First-principles data

When Sn<sub>2</sub>PtTe<sub>6</sub> [P-3m1] (-1.2% biaxial strain in the (10-10) plane) is calculated with r2SCAN+rVV10, the N(E) within ~0.2 eV of E<sub>F</sub> is 0.344 states/eV per atom and the average in-plane normal stress (+ tensile, − compressive) is -0.697 GPa.

We ran PBEsol on Ga<sub>2</sub>Al<sub>2</sub>N<sub>3</sub>As [Cm] and found that its N(E) within ~0.2 eV of E<sub>F</sub> is 0.086 states/eV per atom.

When Ga3AlN2As2 [Pm] is calculated with LDA, the N(E) within ~0.2 eV of E<sub>F</sub> is 0.125 states/eV per atom.

We ran vdW-DF-C09 on Ta<sub>2</sub>PdS<sub>6</sub> [C2/m] (+3% biaxial strain in the (100) plane) and found that its N(E) within ~0.2 eV of E<sub>F</sub> is 0.094 states/eV per atom.

When Sr<sub>2</sub>LiAl<sub>7</sub> [P-4m2] is calculated with LDA (remark: doubtful), the N(E) within ~0.2 eV of E<sub>F</sub> is 0.328 states/eV per atom.

We ran PBEsol on Cs<sub>3</sub>In<sub>3</sub>As<sub>2</sub> [R-3m] (remark: doubtful: the average over energy may be far from the value at the Fermi level itself, and can even change the other way) and found that its N(E) within ~0.2 eV of E<sub>F</sub> is 1.122 states/eV per atom.

We ran r2SCAN on Ti<sub>3</sub>Co<sub>5</sub> [Cmmm] (-0.5% uniaxial strain along [001]) and found that its N(E) within ~0.2 eV of E<sub>F</sub> is 0.534 states/eV per atom, its spin polarization near the Fermi level is 5.80 % and its largest on-site spin moment is 1.198 μB.

When Ag<sub>3</sub>Sn [P6<sub>3</sub>/mmc] (+1.6% biaxial strain in the (10-10) plane, other dimensions held) is calculated with LDA (remark: doubtful), the N(E) within ~0.2 eV of E<sub>F</sub> is 0.280 states/eV per atom.